Formula & Space group & Functional & Static k value & observed \\
\hline
rock salt rubidium fluoride & - & r2SCAN0 & 6.0 & static permittivity = 6.5 (NaCl structure, 300 K) \\
beryllonite (sodium beryllium phosphate) & - & r2SCAN+rVV10 & 6.2 & - \\
rock salt sodium fluoride & Fm$\bar{3}$m & RPBE & 6.5 & static permittivity = 5 (298 K) \\
trigonal Nb$_{4}$Ba$_{5}$O$_{15}$ & P$\bar{3}$m1 & DFT-PBE & 187.0 & static permittivity = 40 (ceramic, microwave frequency) \\
orthorhombic gadolinium ferrite & - & DFT-PBEsol & 61.3 & - \\
rock salt silver monochloride & Fm$\bar{3}$m & RPBE & 26.8 & static permittivity = 11.15 (298 K) \\
monoclinic barium diazide & P2$_{1}$/m & r2SCAN+rVV10 & 6.7 & static permittivity = 7.7 \\
BiMg2VO6 & Pnma & r2SCAN+rVV10 & 12.2 & - \\
alpha-trilithium borate & - & PBE0 & 6.8 & static permittivity = 5 (ceramic, microwave frequency) \\
chalcopyrite-type zinc germanium diphosphide & - & hybrid DFT (HSE06) & 11.4 & static permittivity = 11.48 (chalcopyrite) \\
BaTm2ZnO5 & Pnma & r2SCAN0 & 16.7 & static permittivity = 16.1 (at 9.9 GHz) \\
K2CrO4 & Pnma & r2SCANh & 7.1 & static permittivity = 7.3 (298 K, at 60 MHz) \\